First-principles data

Crystal	Symmetry	Case	Functional	Result
Li3Cu3V2O8	P1, No. 1	-	r²SCAN	ΔEf -1.95 eV per atom
NaSbSe2	R-3m, No. 166	-	r²SCAN	V/N 25.8 Å3/atom
La5Pb3I	P63/mcm, No. 193	-	PBE	ΔEf -0.76 eV per atom
Mg4Rh7As6	Im-3m	-	PBE	crystal density 7.78 g/cm³; decomposition energy ΔEd (compound minus competing phases) -95 meV per atom; cohesive energy 4.39 eV per atom; density of states at the Fermi level 0.37 per eV per atom
BaNi2F6	Fm-3m, No. 225	-	r2SCAN+U	largest atomic magnetic moment 1.73 Bohr magnetons; net magnetization 0.00 T; E(lowest non-FM order) − E(FM) -75 meV per magnetic atom
Cs4K2Ni2O7	C2/m, No. 12	-	r2SCAN+rVV10	total magnetic moment per atom 0.00 μB/atom
barium hexachloroplatinate	F-43m, No. 216	-	r²SCAN	calculated band gap Eg 1.92 eV
Cs2Ga2GeAs4	Ibam, No. 72	-	DD-RSH-CAM with spin-orbit coupling	calculated DD-RSH-CAM minimum direct gap minus fundamental gap 0.03 eV
Nb4NiSi	P4/mcc	-	PBE	crystal density 7.88 g/cm³; decomposition energy ΔEd (compound minus competing phases) 16 meV per atom; cohesive energy 6.59 eV per atom; density of states at the Fermi level 0.93 per eV per atom
Nb2SiB2	P63/mmc, No. 194	without spin polarization	r²SCAN	crystal density 6.49 g/cm³; cohesive energy 6.67 eV per atom; density of states at the Fermi level 0.31 per eV per atom
LiNi2N	P4/mbm, No. 127	-	r²SCAN	V/N 12.5 Å3/atom
C6S8	P-1, No. 2	-	r2SCAN+D4	ΔEf 0.35 eV per atom